DFT results

Mn2FeO3 (I-4m2), start: HSE06 / G₀W₀@HSE06 / QP energy gap Eg from HSE06-based G0W0: 1.17 eV / minimum direct quasiparticle gap within a single spin channel (G_0W_0, HSE06 starting point): 1.22 eV / energy separation between spin-up and spin-down conduction band minima from one-shot GW on HSE06: 0.00 eV / VBM spin splitting (G0W0, HSE06 starting point): 0.00 eV